Calculated properties

Compound  Space group  Case  Method  Remark  Result
TiSe<sub>2</sub>  -  ultrathin sheet, 2L, θ = 180°, Se atop Se  DFT-HSE06  -  E<sub>vac</sub> − E<sub>CBM</sub> 5.32 eV
InGaO<sub>2</sub>  -  ultrathin sheet, parallel bilayer, O-on-O stacking  DFT-PBE  doubtful  valence band maximum below the vacuum level 7.37 eV
body-centered cubic V  -  -  PBE+SOC  -  electronic DOS in a window of about ±0.4 eV centered on the Fermi energy 1.646 states/eV per atom
Mn<sub>3</sub>Fe<sub>3</sub>SnGe  P-6m2, hexagonal  (1+1) SL  MACE-MPA-0 (machine-learned potential)  -  Hill-averaged shear modulus G<sub>H</sub> 48.89 GPa; isotropic Young's modulus in the Voigt–Reuss–Hill (VRH) scheme 123.9 GPa; single-crystal elastic constant C11 168.4 GPa; single-crystal elastic constant C12 79.48 GPa; single-crystal elastic constant C13 34.56 GPa; single-crystal elastic constant C33 168.9 GPa
Na<sub>2</sub>BiSbS<sub>3</sub>Se  Pmm2, orthorhombic  (2+2) SL  PET-OMAD-S (machine-learned potential)  -  mean atomic volume 23.1 Å³/atom
RbKCl<sub>2</sub>  P4/mmm, tetragonal  (3+3) SL  PET-OMAD-S (machine-learned potential)  -  mean atomic volume 27.7 Å³/atom
Hf<sub>4</sub>CN  I-4m2, tetragonal  -  AM05  -  mean atomic volume 15.7 Å³/atom
PbGeSn<sub>2</sub>S<sub>2</sub>Se<sub>2</sub>  P4/mmm, tetragonal  (1+1) SL  DFT-PBE  -  mean atomic volume 25.9 Å³/atom